Computed values

Task: estimate the the study of adsorption in BEEF-vdW (on RPBE's structures) result for the cubic Pd6CuTe (111) surface (Fm-3m) (slab: large).
Answer: spread of the adsorption energy of C over BEEF-vdW's ensemble 0.34 eV, spread of the adsorption energy of CH3 over BEEF-vdW's ensemble 0.16 eV and spread of the adsorption energy of C less that of CH3 over BEEF-vdW's ensemble 0.37 eV

Task: estimate the the study of adsorption in BEEF-vdW (on RPBE's structures) result for the monoclinic BaRhBi (010) surface (C2/m) (slab: large).
Answer: spread of the adsorption energy of C over BEEF-vdW's ensemble 0.36 eV